Computed values

Q: What does LDA give for K3BO3 in P63/m?
A: The mean electron effective mass is 0.84 electron masses.

Q: What does mBEEF give for AgAu3Br3I in Cm (remark: doubtful)?
A: The mean electron effective mass is 0.81 electron masses.

Q: What does WC give for ZnInGaSe2STe in P1?
A: The mean electron effective mass is 0.13 electron masses.

Task: estimate the vdW-DF3-opt2 result for Y2SSeH2 in P-3m1.
Answer: mean electron effective mass 0.29 electron masses

Task: estimate the r2SCAN+D4 result for CdSbO2Cl in P21/m.
Answer: mean electron effective mass 0.72 electron masses

Q: What does r2SCAN give for TiIrBi in F-43m?
A: The mean electron effective mass is 0.20 electron masses.

Q: What does PBEsol give for Cd6S5Se in Pmm2?
A: The mean electron effective mass is 0.10 electron masses.

Q: What does GAM give for NaIrSe2 in P-3m1?
A: The mean electron effective mass is 0.30 electron masses.